Calculated properties

ZrTi₂Co₆Ge₃ (space group No. 71) by DFT-r2SCAN => average distance between Zr and its 8 nearest neighbours 2.603 Å
Ta₈ZrNb (space group No. 2) by DFT-r2SCAN => average distance between Zr and its 8 nearest neighbours 2.936 Å
Hf₂ZrCo₃Ni₃Ga₃ (space group No. 44) by DFT-PBEsol => average distance between Zr and its 8 nearest neighbours 2.601 Å
ZrTa2Ru6In3 (space group Cmmm) by DFT-r2SCAN => average distance between Zr and its 8 nearest neighbours 2.744 Å